First-principles data

| crystal | symmetry | functional | electric field gradient Vzz at Ir [×10²¹ V/m²] | electric field gradient asymmetry η at the iridium nucleus | absolute value of eQV_zz/h at the iridium nucleus [MHz] | highest Ir NQR frequency [MHz] |
|---|---|---|---|---|---|---|
| HfTi2IrAu2Al3 | Amm2 | r²SCAN | -14.7 | 0.26 | 289 | 146 |